DD-RSH-CAM gives strontium substituting for aluminum in GaAl3P4 (space group P-43m) (ordered alloy) a shortest Sr–P separation, defect charge +1 of 2.82 angstrom, a magnitude of the Sr displacement from its lattice site for defect charge +1 of 0.50 angstrom, a shortest Sr–P separation, defect charge 0 of 2.78 angstrom, a magnitude of the Sr displacement from its lattice site for defect charge 0 of 0.41 angstrom, a shortest Sr–P separation, defect charge -1 of 2.77 angstrom and a magnitude of the Sr displacement from its lattice site for defect charge -1 of 0.08 angstrom.